Simulation summary

Compound	Space group	Theory	Elastic stiffness coefficient c13 [GPa]	Elastic stiffness coefficient c33 [GPa]	Elastic stiffness coefficient c44 [GPa]	Poisson's ratio (Voigt–Reuss–Hill average)
Sn2PtSe6	No. 162	rev-vdW-DF2	17.76	24.49	8.21	0.263